Computed values

Within PBEsol, the Ag-Pt compound AgPt5 (space group P4/mmm, no. 123) is found to have a ρ_0λ along c of 11.24 10⁻¹⁶ Ω m².
the Sc-Mg-Ag compound Sc4MgAg (space group P4/mmm, no. 123) was studied in r2SCAN, where its ρ_0λ along c equals 21.64 10⁻¹⁶ Ω m².
the La-Ga-Al compound LaGa2Al2 (space group I4/mmm, no. 139) was studied in PBEsol, where its ρ_0λ along c equals 10.17 10⁻¹⁶ Ω m².
Within PBEsol, the Nb-Au compound Nb2Au (space group P4/nmm, no. 129) is found to have a ρ_0λ along c of 11.05 10⁻¹⁶ Ω m².
Within r2SCAN, YRh2B2C (space group I4/mmm) is found to have a ρ_0λ along c of 15.20 10⁻¹⁶ Ω m².
scandium sulfide (Sc2S) (space group P4/nmm, no. 129) was studied in PBEsol, where its ρ_0λ along c equals 28.03 10⁻¹⁶ Ω m².
Within r2SCAN, CaTi2Ir2 (space group I4/mmm) is found to have a ρ_0λ along c of 13.51 10⁻¹⁶ Ω m².
zirconium vanadium carbide (Zr2VC3) (space group P-3m1, no. 164) (constrained to the Ta2VC3 lattice) was studied in PBEsol, where its ρ_0λ along c equals 8.847 10⁻¹⁶ Ω m².
Within r2SCAN, magnesium lanthanum iridium germanide (MgLaIrGe2) (space group I-4m2, no. 119) is found to have a ρ_0λ along c of 21.22 10⁻¹⁶ Ω m².
Within r2SCAN, MoSi2C3 (space group I-4m2, no. 119) is found to have a ρ_0λ along c of 29.43 10⁻¹⁶ Ω m².
Within r2SCAN, barium germanide (BaGe2) (space group I4_1/amd, no. 141) (constrained to the BaSi2 lattice) (remark: doubtful: two programs disagree under PBEsol) is found to have a ρ_0λ along c of 44.02 10⁻¹⁶ Ω m².
barium nickel tin germanide (BaNiSn2Ge) (space group I4mm, no. 107) (constrained to the SrNiSn2Ge lattice) was studied in PBEsol, where its ρ_0λ along c equals 23.20 10⁻¹⁶ Ω m².
Within PBEsol, the V-Pd compound VPd (space group P4/nmm, no. 129) (constrained to the TaPd lattice) is found to have a ρ_0λ along c of 21.05 10⁻¹⁶ Ω m².
Within r2SCAN, LuCo2BGe (space group I4mm, no. 107) (constrained to the LaCo2BGe lattice) is found to have a ρ_0λ along c of 10.38 10⁻¹⁶ Ω m².
Within r2SCAN, the V-Sn compound VSn (space group P6/mmm, no. 191) is found to have a ρ_0λ along c of 44.97 10⁻¹⁶ Ω m².
Within PBEsol, titanium germanide (TiGe) (space group P4/mmm, no. 123) is found to have a ρ_0λ along c of 13.14 10⁻¹⁶ Ω m².